| compound | system | method | mean bond length from Si to the ligand's O on N [Å] | mean bond length from Si to the ligand's carbonyl O [Å] | mean Si–OH bond distance [angstrom] | nHB donated to outer-shell waters | hydrogen-bond number NHB (donor: outer waters, acceptor: solute) |
|---|---|---|---|---|---|---|---|
| [Si(C2H3NO2)(OH)3]- (solvent: water) | trigonal bipyramidal, singlet, ligand bound by 1 O on N and 1 carbonyl O; ligand, in any protonation state: acetohydroxamate | B3LYP-D4/C-PCM with 12 explicit outer waters | 1.720 | 1.841 | 1.694 | 2 | 7 |